DFT results

formula  symmetry  system  theory  cubic forces at classical thermal displacements percent of harmonic  four phonon percent of heat carrying phonons scattering  tunnelling percent of conductivity
EuIr4In2Ge4  I-42m  at a temperature of 300 K  DFT-r2SCAN  16  4  5
Ca2Ag3TaO6  C2/m  at a temperature of 600 K  DFT-r2SCAN  27  29  12
ZrSnSe4  Imm2  at 300 K  r2SCAN+rVV10  19  10  3
RhSeF  P3m1  at a temperature of 300 K  r2SCAN+rVV10  15  5  0.00